[HSE06@PBE] monoclinic Cd₈SSe₇ (space group Pm, no. 6): computed direct gap Eg,dir = 1.509 eV
[HSE06@PBE] Se₂W, freestanding sheet, using the WS₂ cell parameters: computed direct gap Eg,dir = 2.706 eV
[DFT-LDA] tetragonal KLaO₆Ti₂ (space group P4/mmm, no. 123), -3% isotropic strain within the (100) plane: computed direct gap Eg,dir = 1.953 eV
[HSE06 hybrid DFT] GaAl3P2As2 (space group P3m1): computed direct gap Eg,dir = 2.203 eV
[PBE+D3(BJ)] SnSSe (space group C2/m), -2.25% uniaxial strain along [010]: computed direct gap Eg,dir = 0.989 eV
[HSE06 hybrid DFT] orthorhombic O₅TaV (space group Pmn2₁, no. 31): computed direct gap Eg,dir = 3.279 eV
[r2SCAN meta-GGA] cubic Ge₂In₂O₇: computed direct gap Eg,dir = 2.087 eV; vs lab value: Ge2In2O7 (C2/m): band gap = 4.43 eV
[PBE+D3(BJ)] orthorhombic Mo₂S₃Te (space group Imm2, no. 44), -1.6% [100] uniaxial strain: computed direct gap Eg,dir = 0.740 eV